{"compound": "Ag3Zn3Sn2", "space_group": "Pmm2", "system": "Cd substituting for Sn (site 2 of 2), 1 in 8", "method": "MACE-MPA-0 (machine-learned potential)", "remark": "doubtful: it relaxed to a cell whose proportions differ from the given one's by over 8%", "ΔE_sub [eV]": -0.27}
{"compound": "S2 W1", "system": "sheet", "method": "DFT-PBE", "CBM depth below vacuum [eV]": 3.71}